Calculated properties

Formula & Space group & Case & Theory & Remark & ²⁷Al isotropic hyperfine coupling constant [MHz] & b(²⁷Al) = (A$_{∥}$ − A$_{iso}$)/2 [MHz] \\
\hline
wurtzite AlN & - & nitrogen vacancy next to an interstitial hydrogen atom, charge +1, spin 1/2, about C1 symmetry, nucleus: Al with 3 N at 1.85 to 1.89 Å, 3.17 Å from the atom with the most spin & DD-PBE0 on HSE06 geometries & this charge is never the stable one; the isotropic part lacks core polarization & 216 & 20.7 \\
alpha-Al$_{2}$O$_{3}$ & #167 & aluminum vacancy, charge 0, spin 3/2, about C3 symmetry, nucleus: Al with 6 O at 1.86 to 1.97 Å, 3.0 Å from the atom with the most spin, mean of 3 alike & DD-PBE0 on HSE06 geometries & the ground state is unsure; the isotropic part lacks core polarization & -0.98 & 0.30 \\